Computed values

ordered Sn$_{0.125}$Si$_{0.875}$ (Pmm2, no. 25) / LAK / V/N 22.1 A^3/atom
Li$_{2}$ZnSiSe$_{4}$ (I-4, no. 82) / LDA / V/N 21.6 A^3/atom